Compound & Case & Functional & Remark & ¹⁷O C_Q [MHz] & Electric field gradient asymmetry parameter \\
\hline
a-InGaZnO$_4$ & O atom (bonded to 1 In, 1 Ga and 1 Zn; 3.85 Å from the defect) at interstitial H (charge -1; as a hydroxyl; nearest metals Zn at 2.3 Å, In at 2.4 Å, Zn at 2.4 Å, Zn at 2.5 Å and Zn at 2.8 Å) & r²SCAN & such values missed their lab check; a learned potential made the glass; it may ionize in a larger cell; metals trap two of the electrons, and in HSE06 such forms are almost never as stable as charge +1; includes a lasting rearrangement of the glass & 4.90 & 0.49 \\